Crystal & Symmetry & Case & Functional & Remark & Result \\
\hline
reaction Si2Cl6* → 2 SiCl3* on Si-terminated PtSi(011) (axes b < a < c) precovered with 15.8 Si per nm² & - & 1.58 nm² cell & r²SCAN+rVV10//rev-vdW-DF2 & the same calculation in rev-vdW-DF2 missed its lab check on clean surfaces' barriers; the search may have missed a lower arrangement of the layer; DFT didn't follow the whole path & reaction barrier measured from the adsorbed reactant 0.87 eV; transition-state energy relative to the gas-phase reactant 0.26 eV \\
α-cristobalite SiO2(101) with a single-silanol density of 4.9 nm⁻² & - & reaction O-Ti(OtBu)3* + H2O → O-Ti(OH)(OtBu)2* + tBuOH (co-reactant's ligand exchange; following O-H* + Ti(OtBu)4 → O-Ti(OtBu)3* + tBuOH; the grafted Ti is bonded to one O of the surface), 1.63 nm² cell & HSE06-D3(BJ)//r²SCAN+rVV10 with a ωB97M-V cluster correction & r2SCAN+rVV10 missed its lab check on barriers; a higher saddle may lie on the way & ΔE‡ relative to the adsorbed reactants 0.72 eV; energy of the transition state with respect to the infinitely separated reactants -0.03 eV; reverse barrier from the adsorbed products 0.31 eV; overall activation energy (maximum energy increase from any state to any later state, including desorption) 1.03 eV \\
cubic SiC (3C, F-43m) with 3.12% of the carbon atoms replaced by cadmium (1.5×10²¹ cm⁻³) & - & periodic array of neutral dopants, at the undoped r2SCAN lattice, no spin-orbit coupling & HSE06 on r²SCAN geometries & not checked against measurements & dopant-induced VB edge shift (host-core reference) -0.263 eV; valence-band-edge spectral weight after doping 83 %; atom-projected weight of Cd at the valence band edge EV 1.0 %; valence-band-edge spin splitting ΔEv (minority − majority) 0.043 eV; shift of the conduction band minimum on doping, referenced to the host atomic cores 0.100 eV; spectral weight retained by the conduction band edge 90 % \\
Ir atom dissolved interstitially in amorphous MgSiO3 & - & mean over cells' lowest sites & DFT (r2SCAN) & not checked against measurements; a learned potential made the glass & trap level Et − Ev (+3/+1) 1.21 eV; trap level Et − Ev (+1/0) 2.00 eV; trap level Et − Ev (0/-1) 2.74 eV \\
gas-phase ion-pair formation e⁻ + GaMe3(OMe2) → GaMe2(OMe2)⁺ + CH3⁻ + e⁻ & - & - & CCSD(T)//ωB97X-D3(BJ) & not checked against measurements & thermodynamic threshold energy at 0 K 8.17 eV \\
(110) surface of germanium with every outermost atom terminated by a single hydrogen atom & - & etch step (*Ge)(*GeH)2GeH + N2O(g) → (*Ge)(*GeH)GeH-O-*GeH + N2(g) (N2O inserting O into the Ge-Ge chain bond), 1.36 nm² cell & r²SCAN+rVV10 & - & ZPE correction to E_ads (before reaction) 0.01 eV; zero-point vibrational energy (ZPVE) correction to the reaction energy, with reactants and products at infinite separation -0.05 eV \\
YAG (Y3Al5O12) & Ia-3d & Re on Y's site & hybrid DFT (HSE06) & - & full width at half maximum of the emission band at 300 K for electron capture at charge +2 0.66 eV \\
perovskite-phase BaZrO3 with 1 bismuth and 1 lithium co-substituted for barium in every 8 formula units & - & lowest arrangement found, stress-free, space group P4mm, pseudocubic axes a ≤ b ≤ c & PBEsol on r²SCAN+rVV10 geometries & not checked against measurements & ⟨Z*aa⟩ of O -2.87 e; mean O BEC along b -2.87 e; average dynamical effective charge of oxygen in the c direction -2.83 e \\
amorphous phase of Al2SiO5 & - & one Kr atom, at one cell's lowest site, centred 2.55 Å from the nearest atom of the undisturbed glass, closest contact Kr to O 2.76 Å & rev-vdW-DF2 on r²SCAN+rVV10 geometries & not checked against measurements; a learned potential made the glass; bonds of the glass change; counted from a lower form of the glass & E_sol (vs. free gas, < 0 if bound) 1.23 eV \\
fluorine–nitrogen-vacancy complex in the vicinity of the Si(001)–Si3N4 interface & - & 2.1 Å into the amorphous Si3N4 from interface 1 & hybrid DFT (HSE06) & one site in one model; one charge is only metastable; includes a wider rearrangement of the stack; the defect moves or rebonds away from this site; this method missed its lab check & 0/-1 trap level above the silicon valence band edge 2.54 eV; 0/-2 trap level above the silicon valence band edge 2.40 eV \\
pristine W(110) & - & O atom (in C11H10Co2O5; bonded to C, and to 3 W of the surface) of the adsorbed product of the step CCTBA → CO* + C11H10Co2O5* (CCTBA dissociates at its Co-C bond), coverage 0.88 per nm² & r²SCAN+rVV10 & the product may have lower forms & bonded O–C distance 1.36 Å; d_min(O_ads–W_surf) 2.31 Å; distance from O to the farthest surface W atom bonded to it 2.33 Å; vertical offset Δz from the highest non-H atom of the pre-adsorption surface 1.6 Å \\
hexagonal La2O3(0001) hydroxylated to 10.0 OH groups/nm² & - & surface O atom (bonded to H and 2 La, and to Zr of the adsorbate; donating an H bond to O; 0.1 Å above the adsorbate-free surface's top heavy atom) beside the adsorbed product of the step O-H* + Zr(NEtMe)4 → O-Zr(NEtMe)3* + HNEtMe, coverage 0.83 per nm² & r²SCAN ΔSCF on r²SCAN+rVV10 geometries & its lab check passed, but had no case like this; one of several forms of this termination; the surface is metastable, as it has a lower form; the substrate's O line converged slowly; the product may have lower forms & O 1s CLS in the initial-state approximation, relative to the substrate peak 1.40 eV \\
bixbyite In2O3 & - & substitutional Mo impurity at the In site (Mo_In), charge +1, spin 1, on the In site with 6 O at a mean 2.19 Å, about C2 symmetry, nucleus: In with 6 O at 2.17 to 2.26 Å, 3.82 Å from the atom with the most spin, mean of 2 alike & PBEsol on HSE06 geometries & - & e²Qq/h of ¹¹⁵In 153 MHz; site spin magnetisation (Voronoi-cell integration) 0.006 electrons \\
Si(100)-(2×1) where each dimer bears one NH2 on one atom and one H on the other, the NH2 all on the same side of the row & - & recoil ejection of H from the surface, kick along the outward normal to the H atom, which has 1 H-Si bond to the surface and lies 0.89 Å below the highest atom, 1.18 nm² cell at 0 K, one trajectory after a recoil of 3.684 eV & r²SCAN molecular dynamics & - & outward z-displacement of H at time 2.14 fs 0.53 Å; outward z-displacement of H at time 4.89 fs 1.06 Å; outward z-displacement of H at time 8.94 fs 1.57 Å; outward z-displacement of H at time 14.64 fs 2.07 Å \\
C & Fd-3m & substitutional Ge dopant adjacent to a C interstitial (Ge_C–C_i), charge +1, spin 1/2, about C1 symmetry, nucleus: C with 3 C at 1.30 to 1.39 Å, part of the defect, 1.3 Å from the atom with the most spin & hybrid DFT (HSE06) & - & smallest-magnitude principal value of the ¹³C hyperfine tensor -17.6 MHz; middle principal component of the carbon-13 HFC tensor (ordered by magnitude) 19.1 MHz; largest-magnitude principal component of the carbon-13 HFC tensor -22.0 MHz; core polarisation term of the ¹³C isotropic HFCC -14.0 MHz \\
a-GaZnO (Ga:Zn = 2:1) & - & Zn atom (bonded to 4 O; 4.00 Å from the defect) at interstitial H (charge +1; as a hydroxyl; nearest metals Zn at 2.4 Å, Ga at 2.4 Å, Ga at 2.5 Å, Zn at 2.6 Å and Ga at 2.7 Å) & LAK on r²SCAN geometries & such values missed their lab check; a learned potential made the glass & ⁶⁷Zn C_Q 17.5 MHz \\
pristine MgO(100) & - & ordered monolayer of the carboxylic acid C7H6O2 (R-COOH → RCOO* + H*, R = phenyl, H* on a surface anion), 3.79 molecules per nm², 2 per cell & rev-vdW-DF2 & this kind of calculation missed its lab check & height of the monolayer's topmost atom above that of the uncoated surface, excluding hydrogen atoms 6.8 Å \\
a parallel bilayer of CdI2-type CaBr2 in AbC BcA stacking & - & sites lettered from the bottom, anions in capitals & DFT (LDA) & not checked against measurements & energy of the valence band top measured from the vacuum level above -7.545 eV; E_CBM − E_vac (top side) -3.138 eV \\
pristine Cu(100) & - & surface Cu atom (bonded to 8 Cu, and to N of the adsorbate; level with the adsorbate-free surface's top heavy atom; one of 4 alike) beside reacted NF3 (split into FN (on Cu) and 2 × F (on Cu)), coverage 0.99 per nm² & r²SCAN ΔSCF on r²SCAN+rVV10 geometries & its lab check passed, but had no case like this; other products may be lower & Cu 2p3/2 binding energy (referenced to the Fermi level, calibrated to one measured line) 932.49 eV; copper 2p3/2 core-electron binding energy shift (ΔCEBE) from the same level in the substrate -0.31 eV; Cu 2p3/2 CLS in the initial-state approximation, relative to the substrate peak -0.36 eV; ΔBE_final(Cu 2p3/2) vs. substrate peak 0.05 eV \\
t-Hf0.5Zr0.5O2 (P42/nmc) with 3.12% C on the anion sites and 3.12% compensating O vacancies (per O site) & - & stress-free, one quasi-random Hf16Zr16C2O60 cell & r²SCAN+rVV10 & - & ρ 8.279 g/cm^3; effective IR-active phonon frequency 220 cm⁻¹ \\
Al on Si's site near the interface of Si3N4 on the polar faces of Al0.25Ga0.75N & - & 0.8 Å into the amorphous Si3N4 from interface 2, the N face, (000-1), of Al0.25Ga0.75N against Si3N4, at a site bonded to 4 N, Fermi level at the VBM of Al0.25Ga0.75N, against fcc Al and Si & HISS & one site in one model; a hybrid's energy for a metal is a doubtful reference; not checked against measurements & defect formation energy in charge state 0 1.40 eV; defect formation energy in charge state -1 2.84 eV \\
B4 ZnO & - & substitutional Ag impurity at the Zn site (Ag_Zn), charge -1, no free-carrier scattering, 1e20 defects/cm³ & r²SCAN + T-matrix and Boltzmann transport & this method missed its lab check on dopants that give free carriers; rough, as an atom is too loosely held to be harmonic & mean inverse phonon lifetime at 1.5 THz from the defect mass difference alone 0.55 ns⁻¹; mean inverse phonon lifetime at 2 THz from the defect mass difference alone 2.7 ns⁻¹; mean inverse phonon lifetime at 3 THz from the defect mass difference alone 18 ns⁻¹; mean inverse phonon lifetime at 4 THz from the defect mass difference alone 13 ns⁻¹ \\
monoclinic HfO2 & P21/c & Sn on Hf's site next to W on Hf's site, charge -2, spin 1, about C1 symmetry, nucleus: Hf with 7 O at 2.04 to 2.24 Å, 3.39 Å from the atom with the most spin & r²SCAN on HSE06 geometries & - & site spin magnetisation (Voronoi-cell integration) 0.008 electrons \\
Rh atom dissolved interstitially in amorphous In2O3 & - & charge -1, mean over cells' lowest sites & DFT (r2SCAN) & a learned potential made the glass & Rh Bader charge 0.46 e; total magnetic moment 0.0 Bohr magnetons \\